First-principles data

Within RPBE//rev-vdW-DF2, O2 adsorbed on Ru(10-15) precovered with 2.2 tmm per nm² (1.35 nm² cell, tmm: trimethylenemethane) (remark: the same calculation in rev-vdW-DF2 missed its lab check on clean surfaces; the layer rearranges into a lower form than its reference; an adsorbed state may be short-lived; it may split as it lands; the search may have missed a lower arrangement of the layer) is found to have an adsorption energy, with more negative values meaning stronger binding of -2.35 eV.

Within rev-vdW-DF2, F-precovered Ir(211) (12.8 F per nm²) with adsorbed CH3OH (1.09 nm² surface supercell) (remark: this method missed its lab check on clean surfaces) is found to have an adsorption energy, with more negative values meaning stronger binding of -1.66 eV and a ΔE_ads relative to the clean surface (positive = weaker adsorption) of -0.74 eV.

SiBrI3 on the silicon-terminated (021) surface of C49-phase TiSi2 (lattice parameters a < c < b) was studied in rev-vdW-DF2 (remark: this method missed its lab check; some starts fell apart, so it may be short-lived), where its adsorption energy, with more negative values meaning stronger binding equals -0.62 eV and its formation energy ΔE_f with respect to gaseous HBr, SiH4, HI and H2 equals -3.36 eV.

Within optB88-vdW//rev-vdW-DF2, CF4 adsorbed on the Rh(100) surface (remark: the same calculation in rev-vdW-DF2 missed its lab check) is found to have an adsorption energy, with more negative values meaning stronger binding of -0.22 eV and a formation energy E_f with respect to gaseous HF, CH4 and H2 of 2.24 eV.

NiCp(NO) adsorbed on Si-terminated NiSi2(111) precovered with 7.8 H per nm² (1.15 nm² surface supercell) was studied in rev-vdW-DF2 (remark: this method missed its lab check on clean surfaces; the layer rearranges into a higher form than its reference, and a lower one may exist), where its adsorption energy, with more negative values meaning stronger binding equals -0.54 eV and its ΔE_ads relative to the clean surface (positive = weaker adsorption) equals 1.00 eV.

SiH2I2 on the Si-terminated (112) surface of tetragonal MoSi2 bearing 4.0 N(CH3)2 species per nm² (1.24 nm² surface supercell) was studied in optB88-vdW//rev-vdW-DF2 (remark: the same calculation in rev-vdW-DF2 missed its lab check on clean surfaces), where its adsorption energy, with more negative values meaning stronger binding equals -0.57 eV and its ΔE_ads relative to the clean surface (positive = weaker adsorption) equals 0.14 eV.

AlEt3 adsorbed on hydroxylated monoclinic HfO2(001), with 7.6 bridging OH per nm² (coverage 0.95 per nm², intact) was studied in ωB97M-V//r2SCAN+rVV10 (remark: not checked against measurements; counts from the monomer, though the vapour can be largely dimers), where its E_ad (negative values indicate attraction to the surface) equals -2.02 eV.

Within optB88-vdW//rev-vdW-DF2, Si2Cl6 adsorbed on Ni/Si-terminated NiSi(111) precovered with 1.3 iPr-amd per nm² (1.54 nm² cell, iPr-amd: N,N'-diisopropylacetamidinate) (remark: the same calculation in rev-vdW-DF2 missed its lab check on clean surfaces) is found to have an adsorption energy, with more negative values meaning stronger binding of -0.87 eV.

Ta(NtBu)(NEt2)3 adsorbed on bare GaAs(110) (molecular adsorption, coverage 0.55 nm⁻²) was studied in r2SCAN+rVV10 (remark: this method missed its lab check), where its E_ad (negative values indicate attraction to the surface) equals -1.49 eV.

EtOH adsorbed on GaN(0001), with H on three in four of the top Ga atoms (molecular adsorption, coverage 0.95 nm⁻²) was studied in RPBE-D3//r2SCAN+rVV10 (remark: not checked against measurements; the slab has an unscreened polarization field), where its E_ad (negative values indicate attraction to the surface) equals -1.29 eV.

Within rev-vdW-DF2//r2SCAN+rVV10, InMe3 adsorbed on α-cristobalite SiO2(101) with 4.9 Cl per nm² (molecular adsorption, coverage 0.61 nm⁻²) (remark: not checked against measurements) is found to have an E_ad (negative values indicate attraction to the surface) of -0.37 eV.

Within rev-vdW-DF2, Pt(CH3)2(CO)2 adsorbed on Si-terminated PtSi(011) (axes b < a < c) precovered with 3.8 CH3 per nm² (1.58 nm² cell) (remark: this method missed its lab check on clean surfaces) is found to have an adsorption energy, with more negative values meaning stronger binding of -1.26 eV.

TaCl5 on hydroxylated β-Ga2O3(010) with 5.8 nm⁻² terminal and 5.8 nm⁻² bridging OH (molecular adsorption, coverage 0.73 nm⁻²) was studied in ωB97M-V//r2SCAN+rVV10 (remark: not checked against measurements; a bond of the surface opens), where its E_ad (negative values indicate attraction to the surface) equals -2.33 eV.

Within rev-vdW-DF2, MoF3 adsorbed on Si-terminated Mo3Si(110) precovered with 17.7 Si per nm² (1.35 nm² cell) (remark: this method missed its lab check on clean surfaces; an adsorbed state may be short-lived; the search may have missed a lower arrangement of the layer) is found to have an adsorption energy, with more negative values meaning stronger binding of -3.06 eV and a ΔE_ads relative to the clean surface (positive = weaker adsorption) of 0.74 eV.

(benzene)(1,3-cyclohexadiene)ruthenium adsorbed on bare W(110) (molecular adsorption, coverage 0.88 nm⁻²) was studied in vdW-DF2 (remark: the same calculation in r2SCAN+rVV10 missed its lab check; partly dissociated, with a bond stretched by over 18%), where its E_ad (negative values indicate attraction to the surface) equals -2.91 eV.

AlH3(N(CH3)3) adsorbed on Al/Ni-terminated NiAl(110) precovered with 3.0 (EtCp) per nm² (1.64 nm² surface supercell) was studied in rev-vdW-DF2 (remark: this method missed its lab check on clean surfaces), where its adsorption energy, with more negative values meaning stronger binding equals -1.13 eV.